{"compound": "amorphous In-Ga-Zn oxide (In:Ga:Zn = 2:1:1)", "system": "In atom (neighbours O at 2.03, 2.04 and 2.09 Å; H at 1.75 Å; nearest metal Zn at 3.21 Å; 1.75 Å from the defect) at interstitial H (charge -1; as H on metal; nearest metals In at 1.7 Å, In at 2.1 Å, Zn at 2.5 Å, In at 3.2 Å and In at 3.4 Å)", "method": "r2SCAN", "remark": "such values missed their lab check, which had only other elements; a learned potential made the glass; usually not the lowest form at this charge; includes a lasting rearrangement of the glass", "quadrupole coupling C_Q of ¹¹⁵In [MHz]": 198, "field-gradient asymmetry η": 0.49}
{"compound": "InGaZnO4 in a low-density amorphous state at 5.53 g/cm³", "system": "In atom (bonded to 5 O; to 6 O without the defect; 2.12 Å from the defect) at an O vacancy (charge +2; the missing O was bonded to 2 In and 1 Ga; nearest metals In at 2.1 Å, In at 2.5 Å, Ga at 2.6 Å, Ga at 3.2 Å and Zn at 3.6 Å)", "method": "r2SCAN", "remark": "such values missed their lab check, which had only other elements; a learned potential made the glass; includes a lasting rearrangement of the glass; the sign means little, as η is near 1", "quadrupole coupling C_Q of ¹¹⁵In [MHz]": 244, "field-gradient asymmetry η": 0.99}
{"compound": "a-In2O3", "system": "In atom (with a share of the trapped electrons; neighbours O at 2.10, 2.16, 2.25 and 2.43 Å; nearest metal In at 2.86 Å; 1.75 Å from the defect) at an O vacancy (charge 0; the missing O was bonded to 3 In; nearest metals In at 1.8 Å, In at 1.8 Å, In at 2.5 Å, In at 3.4 Å and In at 3.7 Å)", "method": "r2SCAN", "remark": "such values missed their lab check, which had only other elements; a learned potential made the glass", "quadrupole coupling C_Q of ¹¹⁵In [MHz]": -250, "field-gradient asymmetry η": 0.66}
{"compound": "amorphous In-Ga-Zn oxide (In:Ga:Zn = 4:1:1)", "system": "In atom (bonded to 6 O at 2.15 to 2.31 Å), defect-free, quenched sample 1", "method": "LAK on r²SCAN geometries", "remark": "such values missed their lab check, which had only other elements; a learned potential made the glass", "quadrupole coupling C_Q of ¹¹⁵In [MHz]": -162}
{"compound": "amorphous In-Ga-Zn oxide (In:Ga:Zn = 3:1:2)", "system": "In atom (bonded to 5 O; 3.52 Å from the defect) at an O vacancy holding one H (charge -1; as H on metal; the missing O was bonded to 3 In; nearest metals In at 1.5 Å, In at 2.2 Å, Ga at 2.5 Å, In at 2.7 Å and In at 3.5 Å)", "method": "HSE06 on r²SCAN geometries", "remark": "such values missed their lab check, which had only other elements; a learned potential made the glass; it may ionize in a larger cell; metals trap two of the electrons, and in HSE06 such forms are almost never as stable as charge +1; includes a lasting rearrangement of the glass", "quadrupole coupling C_Q of ¹¹⁵In [MHz]": -182}
{"compound": "amorphous In-Ga-Zn-O (In:Ga:Zn = 5:1:3)", "system": "In atom (bonded to 5 O at 2.12 to 2.19 Å), non-defective cell, melt-quench realization 1", "method": "LAK on r²SCAN geometries", "remark": "such values missed their lab check, which had only other elements; a learned potential made the glass", "quadrupole coupling C_Q of ¹¹⁵In [MHz]": -184}
{"compound": "a-InZnO (In:Zn = 1:1)", "system": "In atom (bonded to 5 O; to 6 O without the defect; 2.57 Å from the defect) at an O vacancy (charge +2; the missing O was bonded to 1 In and 3 Zn; nearest metals Zn at 2.0 Å, Zn at 2.2 Å, Zn at 2.5 Å, In at 2.6 Å and Zn at 3.4 Å)", "method": "r2SCAN", "remark": "such values missed their lab check, which had only other elements; a learned potential made the glass", "quadrupole coupling C_Q of ¹¹⁵In [MHz]": 189, "field-gradient asymmetry η": 0.24}
{"compound": "amorphous In-Ga-Zn-O (In:Ga:Zn = 10:1:1)", "system": "In atom (bonded to 6 O at 2.13 to 2.29 Å), non-defective cell, melt-quench realization 2", "method": "LAK on r²SCAN geometries", "remark": "such values missed their lab check, which had only other elements; a learned potential made the glass", "quadrupole coupling C_Q of ¹¹⁵In [MHz]": 148}
{"compound": "a-InGaO (In:Ga = 3:1)", "system": "In atom (bonded to 5 O; 3.86 Å from the defect) at an O vacancy (charge +2; the missing O was bonded to 4 In; nearest metals In at 2.4 Å, In at 2.5 Å, In at 2.6 Å, In at 3.1 Å and In at 3.2 Å)", "method": "r2SCAN", "remark": "such values missed their lab check, which had only other elements; a learned potential made the glass; includes a lasting rearrangement of the glass", "quadrupole coupling C_Q of ¹¹⁵In [MHz]": 257, "field-gradient asymmetry η": 0.23}